When the (100) surface of MgRu2Sn2 (space group P4/mbm) (d_slab = 7.4 Å) is calculated with TM, the density of states within about 0.2 eV of the Fermi energy is 1.077 states/eV per atom. When a two-dimensional (2D) nanosheet of Ti2ZrMoTe8 (space group P2/m) (1-layer) is calculated with hybrid DFT (HSE06) (remark: not the ground state), the density of states within about 0.2 eV of the Fermi energy is 0.209 states/eV per atom and the max. atomic spin moment ms is 2.138 Bohr magnetons. When Ta5W4Al (space group P4/mmm) is calculated with EAM (force field), the polycrystalline shear modulus in the Voigt-Reuss-Hill approximation is 83.27 GPa, the Young's modulus E in the Hill approximation is 219.7 GPa, the elastic tensor component C11 is 293.1 GPa, the elastic tensor component C12 is 159.2 GPa, the elastic tensor component C13 is 161.2 GPa and the elastic tensor component C33 is 272.7 GPa. When LiAg2PSe4 (space group I-42m) is calculated with hybrid DFT (HSE06), the theoretical density is 4.723 g/cc, the mean nearest-neighbor separation is 2.382 Å, the unit cell dimension a is 5.958 Å, the unit-cell parameter c is 11.28 Å, the mean nearest-neighbour (NN) distance of lithium for a coordination number of 4 is 2.688 Å and the mean nearest-neighbour (NN) distance of silver for a coordination number of 4 is 2.644 Å. When YPdSn (space group P-62m) is calculated with HSE12s, the compression modulus is 101 GPa. When a neutral missing H atom in H2ZnSO5 (space group C2/c) (36-atom simulation cell, with respect to the elemental phases) is calculated with hybrid DFT (HSE06), the formation enthalpy is 3.4 eV. We ran HSEsol on the (100) surface of GdPt2Si2 (space group P4/nmm) (d_slab = 4.2 Å) (remark: doubtful: it includes the strain energy of another functional's geometry) and found that its surface formation energy is 1.7 J/m^2. We ran MACE-MPA-0 (machine-learned potential) on Ir5Rh4 (space group Immm) and found that its lowest zone-center optical phonon frequency (negative if imaginary) is 97.64 cm⁻¹.